Within r²SCAN on r²SCAN+rVV10 geometries, a proton bound to O at the 180° domain wall on (010) in polar orthorhombic (Pca21) ZrO2 (with the tetragonal pattern kept and the polar layers in register, charge +1, defect at (0.25, 0.75, 0.25) of the non-polar parent's cell, 3-fold O site, one defect per 54 Å² of wall) (remark: not checked against measurements; the proton changes its anion as the wall passes; uncorrected for its images' field, which can attract the wall) is found to have a defect energy offset between the two domains, magnitude of 0.008 eV.
Within LDA on r²SCAN+rVV10 geometries, La in place of Hf paired with a vacancy of O at the 180° domain wall on (100) in polar orthorhombic (Pca21) HfO2 (with the tetragonal pattern reversed and the polar layers in register, charge +1, defect at (0, 0, 0) and (0.25, -0.25, 0.25) of the non-polar parent's cell, 3-fold O site, one defect per 51 Å² of wall) (remark: not checked against measurements; the defect's form is only metastable; uncorrected for its images' field, which can attract the wall) is found to have a defect energy offset between the two domains, magnitude of 0.014 eV.
Within PBEsol on r²SCAN+rVV10 geometries, lanthanum replacing zirconium paired with a vacancy of oxygen at the 180-degree domain wall on (010) in polar orthorhombic (Pca21) ZrO2 (with the tetragonal pattern reversed and the polar layers in register, which is locally Pbca, charge +1, defect at (0, 0, 0) and (-0.25, -0.25, 0.25) of the non-polar parent's cell, 3-fold O site, one defect per 54 Å² of wall) (remark: not checked against measurements; uncorrected for its images' field, which can attract the wall; the defect changes its form as the wall passes) is found to have a defect energy offset between the two domains, magnitude of 0.001 eV.
Within LDA on r²SCAN+rVV10 geometries, As_N at the 180° domain wall parallel to (10-10) in hexagonal wurtzite AlN (the zigzag inversion boundary IDB*, charge 0, one defect per 185 Å² of wall) (remark: not checked against measurements) is found to have a defect energy offset between the two domains, magnitude of 0.000 eV.
Within HSE06 on r²SCAN+rVV10 geometries, Al replacing a host Hf atom at the head-to-tail 90° domain wall lying in the (011) plane of orthorhombic HfO2 (Pca2_1, No. 29) (a twin that exchanges b and c, by the operation (a,c,b), charge -1, defect at (0.5, 0.5, 0) of the non-polar parent's cell, one defect per 74 Å² of wall) (remark: not checked against measurements; the two domains differ here, though by symmetry they shouldn't; the periodic cell distorts the wall's potential step; uncorrected for its images' field, which can attract the wall) is found to have a defect energy offset between the two domains, magnitude of 0.042 eV.
Within r²SCAN+rVV10, Si in place of Hf at the head-to-tail 90° domain wall on (011) in polar orthorhombic (Pca21) Hf0.5Zr0.5O2 (a twin that exchanges b and c, by the operation (a,c,b), cations ordered in planes that alternate along a, charge 0, defect at (0, 0, 0) of the non-polar parent's cell, one defect per 75 Å² of wall) (remark: not checked against measurements) is found to have a defect energy offset between the two domains, magnitude of 0.000 eV.
Within LDA on r²SCAN+rVV10 geometries, Y substituting for Hf at the 180° domain wall on (010) in ferroelectric orthorhombic (Pca2_1) HfO2 (with the tetragonal pattern kept and the polar layers in register, at -1% biaxial strain across the polar axis, charge -1, defect at (0, 0, 0) of the non-polar parent's cell, one defect per 53 Å² of wall) (remark: not checked against measurements; uncorrected for its images' field, which can attract the wall) is found to have a defect energy offset between the two domains, magnitude of 0.001 eV.
Within r²SCAN+rVV10, lanthanum replacing hafnium paired with a vacancy of oxygen at the 180-degree domain wall on (100) in polar orthorhombic (Pca21) Hf0.5Zr0.5O2 (with the tetragonal pattern kept and the polar layers in register, cations ordered in planes that alternate along c, charge +1, defect at (0, 0, 0) and (0.25, -0.25, -0.25) of the non-polar parent's cell, 3-fold O site, one defect per 51 Å² of wall) (remark: not checked against measurements; uncorrected for its images' field, which can attract the wall) is found to have a defect energy offset between the two domains, magnitude of 0.851 eV.
Within PBEsol on r²SCAN+rVV10 geometries, N substituting for O at the 180° domain wall on (100) in ferroelectric orthorhombic (Pca2_1) HfO2 (with the tetragonal pattern kept and the polar layers in register, charge -1, defect at (0.25, 0.25, 0.25) of the non-polar parent's cell, 4-fold O site, one defect per 51 Å² of wall) (remark: not checked against measurements; uncorrected for its images' field, which can attract the wall) is found to have a defect energy offset between the two domains, magnitude of 0.006 eV.
Zr substituting for Hf at the 180° domain wall on (100) in ferroelectric orthorhombic (Pca2_1) Hf0.5Zr0.5O2 (with the tetragonal pattern kept and the polar layers in register, cations ordered in planes that alternate along c, charge 0, defect at (0, 0, 0) of the non-polar parent's cell, one defect per 51 Å² of wall) was studied in r²SCAN+rVV10 (remark: not checked against measurements), where its defect energy offset between the two domains, magnitude equals 0.001 eV.
Within r²SCAN+rVV10, Si in place of Hf at the 180° domain wall on (110) in polar orthorhombic (Pca21) HfO2 (with the tetragonal pattern reversed and the polar layers in register, charge 0, defect at (0, 0, 0) of the non-polar parent's cell, one defect per 73 Å² of wall) (remark: not checked against measurements) is found to have a defect energy offset between the two domains, magnitude of 0.000 eV.
Gd in place of Al at the 180° domain wall on (21-30) in wurtzite AlN (an IDB* with a kink every 2½ cells, whose step moves those kinks, charge 0, one defect per 82 Å² of wall) was studied in HSE06 on r²SCAN+rVV10 geometries (remark: not checked against measurements), where its defect energy offset between the two domains, magnitude equals 0.000 eV.
aluminum replacing hafnium paired with a vacancy of oxygen at the 180-degree domain wall on (110) in polar orthorhombic (Pca21) Hf0.5Zr0.5O2 (with the tetragonal pattern reversed and the polar layers in register, cations ordered in planes that alternate along c, charge +1, defect at (0, 0, 0) and (0.25, -0.25, -0.25) of the non-polar parent's cell, 3-fold O site, one defect per 74 Å² of wall) was studied in r²SCAN on r²SCAN+rVV10 geometries (remark: not checked against measurements; uncorrected for its images' field, which can attract the wall; the defect changes its form as the wall passes), where its defect energy offset between the two domains, magnitude equals 0.595 eV.
Within PBEsol on r²SCAN+rVV10 geometries, a vacancy on the O sublattice at the 180° ferroelectric domain wall on (010) in polar orthorhombic (Pca2₁) HfO2 (with the tetragonal pattern kept and the polar layers in register, charge +1, defect at (0.25, 0.75, 0.25) of the non-polar parent's cell, 3-fold O site, one defect per 53 Å² of wall) (remark: not checked against measurements; uncorrected for its images' field, which can attract the wall) is found to have a defect energy offset between the two domains, magnitude of 0.006 eV.
Ta in place of Hf paired with N in place of O at the 180° domain wall on (010) in polar orthorhombic (Pca21) Hf0.5Zr0.5O2 (with the tetragonal pattern kept and the polar layers in register, cations ordered in planes that alternate along c, charge 0, defect at (0, 0, 0) and (0.25, -0.25, 0.25) of the non-polar parent's cell, 3-fold O site, one defect per 53 Å² of wall) was studied in PBEsol on r²SCAN+rVV10 geometries (remark: not checked against measurements), where its defect energy offset between the two domains, magnitude equals 0.391 eV.
Within PBEsol on r²SCAN+rVV10 geometries, Y in place of Zr paired with a vacancy of O at the 180° domain wall on (010) in polar orthorhombic (Pca21) ZrO2 (with the tetragonal pattern kept and the polar layers in register, charge +1, defect at (0, 0, 0) and (-0.25, -0.25, -0.25) of the non-polar parent's cell, 3-fold O site, one defect per 54 Å² of wall) (remark: not checked against measurements; the defect's form is only metastable; uncorrected for its images' field, which can attract the wall) is found to have a defect energy offset between the two domains, magnitude of 0.047 eV.
a proton bound to O at the 180° domain wall on (11-20) in R3c LiTaO3 (the Y wall, charge +1, defect at (0.25, 0.625, 0.875) of the non-polar parent's rhombohedral cell, one defect per 81 Å² of wall) was studied in LDA on r²SCAN+rVV10 geometries (remark: not checked against measurements; uncorrected for its images' field, which can attract the wall), where its defect energy offset between the two domains, magnitude equals 0.003 eV.
Y replacing a host Hf atom at the head-to-tail 90° domain wall lying in the (011) plane of orthorhombic Hf0.5Zr0.5O2 (Pca2_1, No. 29) (a twin that exchanges b and c, by the operation (a,c,b), cations ordered in planes that alternate along a, charge -1, defect at (0, 0, 0) of the non-polar parent's cell, one defect per 75 Å² of wall) was studied in r²SCAN+rVV10 (remark: not checked against measurements; the periodic cell distorts the wall's potential step; uncorrected for its images' field, which can attract the wall), where its defect energy offset between the two domains, magnitude equals 0.000 eV.
Within LDA on r²SCAN+rVV10 geometries, Sc substituting for Zr at the 180° domain wall on (010) in ferroelectric orthorhombic (Pca2_1) ZrO2 (with the tetragonal pattern kept and the polar layers in register, charge -1, defect at (0, 0, 0) of the non-polar parent's cell, one defect per 54 Å² of wall) (remark: not checked against measurements; uncorrected for its images' field, which can attract the wall) is found to have a defect energy offset between the two domains, magnitude of 0.000 eV.
Within r²SCAN+rVV10, gadolinium replacing hafnium paired with a vacancy of oxygen at the 180-degree domain wall on (010) in polar orthorhombic (Pca21) Hf0.5Zr0.5O2 (with the tetragonal pattern reversed and the polar layers in register, which is locally Pbca, cations ordered in planes that alternate along c, charge +1, defect at (0, 0, 0) and (0.25, -0.25, -0.25) of the non-polar parent's cell, 3-fold O site, one defect per 53 Å² of wall) (remark: not checked against measurements; the defect partly reverses its neighbours; the defect changes its form as the wall passes; the defect's form is only metastable; uncorrected for its images' field, which can attract the wall) is found to have a defect energy offset between the two domains, magnitude of 0.260 eV.
Within r²SCAN on r²SCAN+rVV10 geometries, a vacancy on the O sublattice at the 180° ferroelectric domain wall on (100) in polar orthorhombic (Pca2₁) ZrO2 (with the tetragonal pattern kept and the polar layers in register, charge 0, defect at (0.25, 0.75, 0.25) of the non-polar parent's cell, 3-fold O site, one defect per 51 Å² of wall) (remark: not checked against measurements) is found to have a defect energy offset between the two domains, magnitude of 0.003 eV.
La_Al at the 180° domain wall parallel to (11-20) in hexagonal wurtzite AlN (the armchair inversion boundary, charge 0, one defect per 107 Å² of wall) was studied in r²SCAN on r²SCAN+rVV10 geometries (remark: not checked against measurements), where its defect energy offset between the two domains, magnitude equals 0.000 eV.
Within HSE06 on r²SCAN+rVV10 geometries, Gd substituting for Hf at the 180° domain wall on (100) in ferroelectric orthorhombic (Pca2_1) HfO2 (with the tetragonal pattern kept and the polar layers in register, charge -1, defect at (0.5, 0, 0.5) of the non-polar parent's cell, one defect per 51 Å² of wall) (remark: not checked against measurements; uncorrected for its images' field, which can attract the wall) is found to have a defect energy offset between the two domains, magnitude of 0.005 eV.
Within PBEsol on r²SCAN+rVV10 geometries, Ti substituting for Hf at the 180° domain wall on (100) in ferroelectric orthorhombic (Pca2_1) HfO2 (with the tetragonal pattern kept and the polar layers in register, charge 0, defect at (0, 0, 0) of the non-polar parent's cell, one defect per 51 Å² of wall) (remark: not checked against measurements) is found to have a defect energy offset between the two domains, magnitude of 0.001 eV.
Within r²SCAN on r²SCAN+rVV10 geometries, strontium replacing hafnium paired with a vacancy of oxygen at the 180-degree domain wall on (010) in polar orthorhombic (Pca21) Hf0.5Zr0.5O2 (with the tetragonal pattern kept and the polar layers in register, cations ordered in planes that alternate along c, charge 0, defect at (0, 0, 0) and (0.25, -0.25, 0.25) of the non-polar parent's cell, 3-fold O site, one defect per 53 Å² of wall) (remark: not checked against measurements; the defect partly reverses its neighbours; the defect changes its form as the wall passes) is found to have a defect energy offset between the two domains, magnitude of 0.963 eV.
Nb substituting for Hf at the 180° domain wall on (100) in ferroelectric orthorhombic (Pca2_1) HfO2 (with the tetragonal pattern kept and the polar layers in register, charge +1, defect at (0, 0, 0) of the non-polar parent's cell, one defect per 51 Å² of wall) was studied in r²SCAN on r²SCAN+rVV10 geometries (remark: not checked against measurements; uncorrected for its images' field, which can attract the wall), where its defect energy offset between the two domains, magnitude equals 0.004 eV.
Within PBEsol on r²SCAN+rVV10 geometries, Y_Al at the 180° domain wall parallel to (21-30) in hexagonal wurtzite AlN (an IDB* with a kink every 2½ cells, whose step moves those kinks, at -2% biaxial strain across the polar axis, charge 0, one defect per 81 Å² of wall) (remark: not checked against measurements) is found to have a defect energy offset between the two domains, magnitude of 0.000 eV.
Sr in place of Al at the 180° domain wall on (10-10) in wurtzite AlN (the zigzag inversion boundary IDB*, charge -1, one defect per 93 Å² of wall) was studied in LDA on r²SCAN+rVV10 geometries (remark: not checked against measurements; uncorrected for its images' field, which can attract the wall), where its defect energy offset between the two domains, magnitude equals 0.000 eV.
Within PBEsol on r²SCAN+rVV10 geometries, Ta substituting for Hf at the 180° domain wall on (100) in ferroelectric orthorhombic (Pca2_1) HfO2 (with the tetragonal pattern kept and the polar layers in register, charge +1, defect at (0, 0, 0) of the non-polar parent's cell, one defect per 51 Å² of wall) (remark: not checked against measurements; uncorrected for its images' field, which can attract the wall) is found to have a defect energy offset between the two domains, magnitude of 0.003 eV.